DFT results

r²SCAN gives the recoil ejection of SiF from the surface of Si0.5Ge0.5 (100) (2×1) dimer-reconstructed surface, one H per dimer atom, partly F-substituted (0.8 F/nm² in place of H) (collective outward-normal kick to SiF, 2 Si-Si and 1 Si-Ge surface bonds, Si 1.57 Å below the highest atom, 1.22 nm² cell, 0 K) a mean Si-Si bond length between it and the surface before the kick of 2.35 Å, a Si–Ge bond length to the surface before the recoil of 2.46 Å, a Si-F bond length within the group before the kick of 1.62 Å and a total QTAIM charge of the group prior to recoil of -0.02 e.